[r2SCAN] Mg14GaSn (No. 187): density of states within about 0.4 eV of the Fermi energy = 0.392 states/eV per atom
[PBEsol] La2Pd4NiSb3 (P-4m2), neutral Ni-on-Sb antisite (5-fold site), 30-atom cell: density of states within about 0.4 eV of the Fermi energy = 0.804 states/eV per atom
[r2SCAN] Hf2NbTi2C5 (No. 166), neutral Ti vacancy defect, 40-atom cell: density of states within about 0.4 eV of the Fermi energy = 0.229 states/eV per atom
[HSE06] Ni6Cu4Sn3Bi (No. 8), Sb atom occupying a Sn lattice site (8-fold site), 1 in 9: density of states within about 0.4 eV of the Fermi energy = 0.314 states/eV per atom